DFT results

ZrZnGa2(112) surface (P42/mmc) by DFT-r2SCAN -> work function Φ 4.41 eV
TiAl4C4(0001) surface (P-3m1) by DFT-r2SCAN -> work function Φ 3.98 eV
NiRh2Pt2 (I4/mmm), (103) surface by DFT-r2SCAN -> work function Φ 4.91 eV
Sc2HfWOs4(11-20) surface (R-3m) by DFT-r2SCAN -> work function Φ 4.47 eV
La2Tm3Ru2 (C2/c), (110) surface by DFT-PBEsol -> work function Φ 2.71 eV
AcPt2As2 (Pnma), (010) surface by DFT-r2SCAN -> work function Φ 3.84 eV
Hf4Ru7As6 (Im-3m), (211) surface by DFT-r2SCAN -> work function Φ 4.12 eV
Zr5Mo2Si2C6(0001) surface (P63/mmc) by DFT-r2SCAN -> work function Φ 5.00 eV
Sr2Fe3CuAs4 (P42/mcm), (103) surface by DFT-r2SCAN -> work function Φ 3.83 eV
Hf4OsIrPd2Sn2AsTe(11-20) surface (R3m) by DFT-r2SCAN -> work function Φ 4.12 eV
Ni2AlSi(111) surface (P4/mmm), treated as non-magnetic by DFT-r2SCAN -> work function Φ 4.89 eV
Hf5NiSb3(0001) surface (P63/mcm), treated as non-magnetic by DFT-r2SCAN -> work function Φ 3.44 eV
CrCoB (Pnma), (201) surface by DFT-r2SCAN -> work function Φ 4.51 eV
Y3Th2Sn3(10-12) surface (P63/mcm) by DFT-r2SCAN -> work function Φ 3.55 eV
Pd2HfGa(11-21) surface (P63/mmc) by DFT-PBEsol -> work function Φ 4.43 eV
La5ON4(310) surface (I4/m) by DFT-PBEsol -> work function Φ 1.52 eV
Mg2NiIn8(001) surface (P4/mmm), treated as non-magnetic by DFT-r2SCAN -> work function Φ 4.06 eV
Rh3Cu2Al4(110) surface (I4/mmm) by DFT-r2SCAN -> work function Φ 4.90 eV
MgSiTe3 (R-3), (0001) surface by r²SCAN+rVV10 -> work function Φ 5.95 eV
CaPd9Hg2(116) surface (I4/mmm) by DFT-r2SCAN -> work function Φ 4.48 eV
Heusler MgNi2In(331) surface (Fm-3m), treated as non-magnetic by DFT-r2SCAN -> work function Φ 4.10 eV
Mg2Ni2Al(001) surface (I4/mmm), treated as non-magnetic by DFT-r2SCAN -> work function Φ 3.43 eV
AgWO3(310) surface (Pm-3m) by DFT-r2SCAN -> work function Φ 4.29 eV
SnTe3(210) surface (P4/mmm) by r²SCAN+rVV10 -> work function Φ 4.49 eV